Simulation summary

With r2SCAN+U, we obtain for NiRuF$_6$ (space group R$\bar{3}$, No. 148) a magnetic moment per atom of 0.00 μ_B/atom.

Calculations on Li$_3$CrF$_6$ (space group P$\bar{3}$1c, No. 163) with r2SCAN+U (remark: the magnetic order is undecided) yield a magnetic moment per atom of 0.30 μ_B/atom.